First-principles data

Q: What does transition-state theory on ωB97M-V//PBE0-D3(BJ) give for the gas-phase reaction SiMeCl3 + H2O → SiMeCl2(OH) + HCl (remark: not checked against measurements; the barrier from the reactants' complex may be much higher)?
A: The common logarithm of the pseudo-unimolecular rate constant in s⁻¹ at 200 °C with the co-reactant at 100 Pa is -6.0, the common logarithm of the pseudo-unimolecular rate constant in s⁻¹ at 300 °C with the co-reactant at 100 Pa is -4.5 and the common logarithm of the pseudo-unimolecular rate constant in s⁻¹ at 400 °C with the co-reactant at 100 Pa is -3.4.

Q: What does transition-state theory on PBE0-D3(BJ) give for the gas-phase reaction Rh(hfac)(chd) + H2 → RhH(chd) + Hhfac (chd: 1,3-cyclohexadiene, hfac: hexafluoroacetylacetonato) (remark: not checked against measurements; the saddle lies below the separated products; oxidative addition wasn't searched)?
A: The common logarithm of the pseudo-unimolecular rate constant in s⁻¹ at 200 °C with the co-reactant at 100 Pa is -9.9, the common logarithm of the pseudo-unimolecular rate constant in s⁻¹ at 300 °C with the co-reactant at 100 Pa is -6.3 and the common logarithm of the pseudo-unimolecular rate constant in s⁻¹ at 400 °C with the co-reactant at 100 Pa is -3.7.

Q: What does transition-state theory on ωB97M-V//PBE0-D3(BJ) give for the gas-phase reaction MoCpMe(CO)3 + H2 → MoHMe(CO)3 + CpH (remark: not checked against measurements; oxidative addition wasn't searched)?
A: The common logarithm of the pseudo-unimolecular rate constant in s⁻¹ at 200 °C with the co-reactant at 100 Pa is -23.0, the common logarithm of the pseudo-unimolecular rate constant in s⁻¹ at 300 °C with the co-reactant at 100 Pa is -18.2 and the common logarithm of the pseudo-unimolecular rate constant in s⁻¹ at 400 °C with the co-reactant at 100 Pa is -14.8.

Q: What does transition-state theory on r2SCAN-D4//PBE0-D3(BJ) give for the gas-phase reaction Rh(C5Me5)(cod) + NH3 → Rh(NH2)(cod) + C5Me5H (cod: 1,5-cyclooctadiene) (remark: not checked against measurements; the saddle lies below the separated products; the barrier from the reactants' complex may be much higher)?
A: The common logarithm of the pseudo-unimolecular rate constant in s⁻¹ at 200 °C with the co-reactant at 100 Pa is -15.9, the common logarithm of the pseudo-unimolecular rate constant in s⁻¹ at 300 °C with the co-reactant at 100 Pa is -12.9 and the common logarithm of the pseudo-unimolecular rate constant in s⁻¹ at 400 °C with the co-reactant at 100 Pa is -10.7.